Simulation summary

* WMoN2 in Pmm2: WC (remark: doubtful: it includes the strain energy of another functional's geometry) formation energy -0.39 eV per atom
* Mg6GeZnSe8 in C2/m: DFT (PBE) formation energy -0.99 eV per atom
* NiAgCu2In2 in P-6m2: rVV10 (remark: doubtful: it includes the strain energy of another functional's geometry) formation energy 0.13 eV per atom
* BiSbPI in P3m1: DFT (PBE) (remark: doubtful: it includes the strain energy of another functional's geometry) formation energy 0.00 eV per atom
* LiAsO2 in R-3m: SevenNet-l3i5+D3(BJ) (machine-learned potential) formation energy -1.22 eV per atom
* K6S2HCl in C2: PET-OMat-S (machine-learned potential) formation energy -0.97 eV per atom
* LiCdH2 in P4/mmm: vdW-DF formation energy 0.09 eV per atom
* Ca3PbSe4 in Pmmm: DFT (LDA) formation energy -1.70 eV per atom
* Ca2NCl in P-3m1: PET-MAD-S 1.6+D3(BJ) (machine-learned potential) formation energy -1.84 eV per atom
* Bi2FeAlO6 in R3: DFT (PBE) formation energy -1.59 eV per atom
* Zr10AlPb6Sn in P-31m: DFT (PBEsol) formation energy -0.44 eV per atom
* TaWAl10 in P312: MACE-MPA-0 (machine-learned potential) formation energy -0.18 eV per atom
* LaC6 in P6_3/mmc: LAK (remark: doubtful: it includes the strain energy of another functional's geometry) formation energy -0.22 eV per atom
* B2 AgCd: SevenNet-0 (machine-learned potential) formation energy -0.05 eV per atom [experiment: formation enthalpy = -10.9 kJ/mol (298 K)]
* SbGaSe2Te in R3m: PET-MAD-S 1.6+D3(BJ) (machine-learned potential) formation energy -0.31 eV per atom
* ordered MoS1.5Se0.5 in P-3m1, P-3m1 chemical order, 5% hetero-pairs: PBE+D3(BJ) formation energy -0.92 eV per atom